Calculated properties

1. pre-reactive complex for gas-phase ligand exchange between RuCl2(CO)3 and Si2H6 to form RuHCl(CO)3 and SiH3SiH2Cl, singlet state: ωB97X-D3(BJ) Ru-Cl internuclear distance for the bond broken in going from reactants to products 2.38 Å, MBO of the Ru–Cl bond that breaks in the reaction 0.80, Si-H internuclear distance for the bond broken in going from reactants to products 1.58 Å, MBO of the Si–H bond that breaks in the reaction 0.53, ruthenium–hydrogen distance for the bond that the reaction forms 1.74 Å, Ru-H Mayer bond order (bond formed by the reaction) 0.37